At the GW (G0W0 from r²SCAN) level, Ruddlesden-Popper Ba2ZrO4 (I4/mmm) (start: r²SCAN) shows a calculated bandgap energy of 5.20 eV.
At the DFT-PBE level, orthorhombic NdBO3 (neodymium orthoborate) (Pnma) shows a B_0 of 110 GPa.